DFT results

formula, space group, method, result, experiment
In4GaPAs4, R3m, DFT (r2SCAN), V/N 26.8 Å³ per atom, -
Au2NiIn, I-4m2, SevenNet-0 (machine-learned potential), Hill shear modulus 3.32 GPa; polycrystalline Young's modulus (Hill) 9.85 GPa; stiffness matrix element C11 116.0 GPa; stiffness matrix element C12 112.2 GPa; stiffness matrix element C13 109.6 GPa; stiffness matrix element C33 135.7 GPa, -
titanium zirconium tungsten nitride TiZrWN3, No. 174, DFT (r2SCAN), basal-plane ρe-ph at room temperature 39.22 μΩ·cm; phonon-limited resistivity along the c axis at room temperature 54.06 μΩ·cm; electron-phonon coupling parameter 0.442; electronic MFP λe (T = 300 K) 4.021 nm, -
PbGe4Si, No. 156, hybrid DFT (HSE06), computed bandgap energy 0.00 eV, -
gold indium tin antimonide Au2InSnSb2, No. 160, rev-vdW-DF2, computed bandgap energy 0.00 eV, -
radium zinc tungsten oxide Ra2ZnWO6, No. 225, DFT-LDA, formation energy from the elements -2.72 eV/atom, -
NaIrS2, P-3m1, HISS, Debye temperature from elastic constants 339.2 K, -
fluorite-type SrCl2, Fm-3m, hybrid DFT (HSE06), computed bandgap energy 6.47 eV, band gap 7.5 eV